Computed values

Ba₂CrO₃F (P4/nmm, no. 129); PBEsol+DMFT; largest lasting moment of a d shell in the paramagnet 2.901 μB; largest instantaneous moment of a d shell 3.042 μB
Au₄In₂Sb (R-3m, no. 166), (11-20) surface plane, thickness t = 5.4 Å; HSE12; work function 4.49 eV
Ba₄Sr₃CaBi₄ (I-42m, no. 121); DFT (r2SCAN) (remark: doubtful: the cell and its end members may not have kept one structure); energy of mixing from BaCaBi and BaSrBi in the P4/nmm structure 4.816 meV/atom
palladium monosulfide (P4₂/mmc, no. 131), (101) surface plane, thickness t = 12.1 Å; DFT-PBEsol; surface energy 0.72 J/m²
Mg₂HfGa₅ (P-1, no. 2), neutral vacancy on the Mg sublattice (V_Mg), 32-atom simulation cell, with respect to the elemental phases; r²SCAN+SOC (remark: doubtful: it includes the strain energy of another functional's geometry); formation energy -0.21 eV
Sr₅Se₄Te (I4/m, no. 87), (001) surface plane, thickness t = 6.3 Å; HSEsol (remark: doubtful: it includes the strain energy of another functional's geometry); surface energy 0.37 J/m²
rutile tin(IV) oxide (P4₂/mnm, no. 136), Lu substitutional on Sn (Lu_Sn), 1 out of 8; DFT (r2SCAN); lattice constant a 4.797 Å; lattice constant c 3.228 Å; mean distance from the doped site to its 6 nearest neighbours 2.168 Å; change in volume per atom 2.403 %
body-centered cubic gold, (311) surface plane, thickness t = 3.4 Å; r²SCAN+SOC; density of states within about 0.2 eV of the Fermi level 0.388 states/eV per atom
Ba₂N₆BrCl (Pm, no. 6); mBEEF; formation energy -1.04 eV per atom
EuGe2-type barium silicide, Sc substitutional on Ba (Sc_Ba), 25% Sc doping; r²SCAN+SOC; density of states within about 0.4 eV of the Fermi level 0.292 states/eV per atom
Cs2TlSb (Imm2), Te substituting for Sb, 1 in 9; r²SCAN+rVV10+SOC (remark: doubtful: it includes the strain energy of another functional's geometry); substitution energy -1.00 eV
Li2CaAg2As2 (R-3m); DFT-PBEsol; density of states within about 0.4 eV of the Fermi level 0.118 states/eV per atom